Within r2SCAN molecular dynamics, one impact of a neutral 25 eV Ar atom on partially F-exchanged Cl–Si(100)-(2×1), one Cl per dimer atom before 3.4 exchanges of Cl for F per nm² (impinging along the normal, aimed 0.1 Å from the highest Si, with the line 0.58 Å from an F atom 1.5 Å over the top and 0.10 Å from an Si atom in the top level, surface at 0 K, depths below the host's highest atom (above it negative)) (remark: one trajectory, not a mean) is found to have a depth of the incident particle at 43.3 fs of -1.64 Å, a depth of the incident particle at 63.8 fs of -1.08 Å, a depth of the incident particle at 144.5 fs of -1.16 Å, a depth of the incident particle at 210.5 fs of -2.37 Å, a depth of the incident particle at 240.5 fs of -2.96 Å and a depth of the incident particle at 301 fs of -4.16 Å.

Within r2SCAN molecular dynamics, one impact of a neutral 50 eV Ar atom on NH2/NH-bearing β-Si3N4(0001) (6.0 and 6.0 per nm² respectively) after 6.0 exchanges per nm² of NH2 for Cl (polar angle 0°, aim 0.1 Å from highest Si, trajectory clearing Cl at 1.7 Å above the top by 1.00 Å and Si at 0.1 Å below the top by 0.10 Å, T_slab = 0 K, depth origin at the host's highest atom, positive downward) (remark: one trajectory, not a mean) is found to have a depth of the incident particle at 32.1 fs of -1.51 Å, a depth of the incident particle at 72.7 fs of -0.63 Å, a depth of the incident particle at 125.9 fs of -1.47 Å, a depth of the incident particle at 191.3 fs of -3.57 Å and a depth of the incident particle at 238.8 fs of -5.21 Å.